Crystal & Space group & Case & Theory & Remark & Result \\
\hline
GaAl₂PAs₂ (100) surface & No. 71 & film thickness 7.2 Å & LDA & - & DOS near EF (about ±0.2 eV) 0.308 states/eV per atom \\
Y₄AgAl₃ & - & (110)-oriented slab, thickness ≈ 10 Å, Ga substituted for the outermost Al & PBEsol & - & DOS near EF (about ±0.2 eV) 0.720 states/eV per atom \\
Hf₂ZnC & No. 63 & - & HSE06 & - & DOS near EF (about ±0.2 eV) 0.307 states/eV per atom \\
TiV₂WN₂ (010) surface & No. 44 & film thickness 6.3 Å & r2SCAN+SOC & - & DOS near EF (about ±0.2 eV) 0.776 states/eV per atom \\
PdAl & - & (110)-oriented slab, film thickness ~10 Å & rMS-RPBEl & - & DOS near EF (about ±0.2 eV) 0.422 states/eV per atom \\
Ti₂Nb (001) surface & No. 139 & film thickness 13.1 Å & HISS & - & DOS near EF (about ±0.2 eV) 1.321 states/eV per atom \\
SrPdCuAsSb (100) surface & No. 129 & film thickness 6.8 Å & vdW-DF3-opt1 & doubtful & DOS near EF (about ±0.2 eV) 0.596 states/eV per atom \\
CaNi₂O₅ (100) surface & No. 59 & film thickness 8.9 Å & N12 & doubtful: the cells may be in different spin or electronic states, so their differences needn't come from the stated change & DOS near EF (about ±0.2 eV) 0.404 states/eV per atom; spin polarisation near the Fermi level -47.41 %; maximum spin magnetic moment on a single atom 0.580 Bohr magnetons \\
YAg8 & I4/mmm & (110) surface, 12.4 Å film & SCAN+rVV10 & - & DOS near EF (about ±0.2 eV) 0.423 states/eV per atom \\
In₄SbSe₃ (100) surface & No. 139 & film thickness 11.8 Å & HSE06 & - & DOS near EF (about ±0.2 eV) 0.285 states/eV per atom \\
Co₄PtNi (112̄0) surface & No. 191 & film thickness 8.0 Å & HSE12s & doubtful: the cells may be in different spin or electronic states, so their differences needn't come from the stated change & DOS near EF (about ±0.2 eV) 0.270 states/eV per atom; spin polarisation near the Fermi level -8.19 %; maximum spin magnetic moment on a single atom 2.516 Bohr magnetons \\
Sc5S2 & C2/c & (001) surface, 15.5 Å film & HSE12s & - & DOS near EF (about ±0.2 eV) 0.763 states/eV per atom \\
YRh₂B₂C (100) surface & No. 139 & film thickness 9.4 Å & LDA & - & DOS near EF (about ±0.2 eV) 0.315 states/eV per atom \\
Mn2FeSn & F-43m & (110) surface, 8.4 Å film & LDA & - & DOS near EF (about ±0.2 eV) 0.835 states/eV per atom; spin polarisation near the Fermi level -33.86 %; maximum spin magnetic moment on a single atom 4.147 Bohr magnetons \\
Zr₂TiAl₃ (101̄0) surface & No. 194 & film thickness 4.7 Å & r2SCAN+SOC & - & DOS near EF (about ±0.2 eV) 1.208 states/eV per atom \\
La₂ZnSi & No. 11 & - & r2SCAN+SOC & - & DOS near EF (about ±0.2 eV) 0.744 states/eV per atom \\
MnS2 & R-3m & sheet, 3 layers & rMS-RPBEl & - & DOS near EF (about ±0.2 eV) 0.157 states/eV per atom; spin polarisation near the Fermi level -16.23 %; maximum spin magnetic moment on a single atom 2.935 Bohr magnetons \\
Sc₄PdNi₂Zn (101̄0) surface & No. 166 & film thickness 3.9 Å & PBEsol & - & DOS near EF (about ±0.2 eV) 0.843 states/eV per atom \\
MgSn₂ (001) surface & No. 12 & film thickness 8.6 Å & MS0 & - & DOS near EF (about ±0.2 eV) 0.272 states/eV per atom \\
Pt₃Cu₂ (110) surface & No. 83 & film thickness 8.6 Å & PBEsol & - & DOS near EF (about ±0.2 eV) 1.021 states/eV per atom \\
BaPdGe & P213 & (110) surface, 14.3 Å film & HISS & - & DOS near EF (about ±0.2 eV) 0.255 states/eV per atom \\
La₃IrNi₂Sn₃ (101̄0) surface & No. 189 & film thickness 19.2 Å & r2SCAN+rVV10 & - & DOS near EF (about ±0.2 eV) 0.438 states/eV per atom \\
Mg₃Rh₂NiIn₃ & No. 189 & - & GAM & doubtful: the k-mesh, or the interpolation on it, may be too coarse & DOS near EF (about ±0.2 eV) 0.420 states/eV per atom \\
Au₂Ag & No. 139 & - & optB86b-vdW & - & DOS near EF (about ±0.2 eV) 0.308 states/eV per atom; mean magnitude of the group velocity on the Fermi surface 10.86 10⁵ m/s \\
Rh₂Cu₂Zn₃ (0001) surface & No. 166 & film thickness 12.0 Å & r2SCAN+SOC & - & DOS near EF (about ±0.2 eV) 0.488 states/eV per atom \\
CrRu5Al4 & P4/mmm & (110) surface, 4.2 Å film & PBEsol & doubtful: the cells may be in different spin or electronic states, so their differences needn't come from the stated change & DOS near EF (about ±0.2 eV) 1.237 states/eV per atom \\
PtCu (110) surface & No. 26 & film thickness 4.5 Å & r2SCAN & doubtful & DOS near EF (about ±0.2 eV) 0.715 states/eV per atom \\
Zr₅Fe₄Rh (110) surface & No. 123 & film thickness 6.7 Å & HSE06 & - & DOS near EF (about ±0.2 eV) 0.515 states/eV per atom; spin polarisation near the Fermi level -9.99 %; maximum spin magnetic moment on a single atom 2.918 Bohr magnetons \\
AuAsTe & - & (010)-oriented slab, approximately 8 Å thick, indexed in the ordered unit cell, with Bi on the outermost As sites & r2SCAN & - & DOS near EF (about ±0.2 eV) 0.350 states/eV per atom \\
BaAu₃Si & No. 107 & - & r2SCAN+SOC & - & DOS near EF (about ±0.2 eV) 0.398 states/eV per atom \\
ZrRhGe (010) surface & No. 62 & film thickness 8.0 Å & vdW-DF2 & - & DOS near EF (about ±0.2 eV) 0.703 states/eV per atom \\
PtNiAl2 & Fm-3m & (110) surface, 4.2 Å film & HSE06 & - & DOS near EF (about ±0.2 eV) 0.530 states/eV per atom \\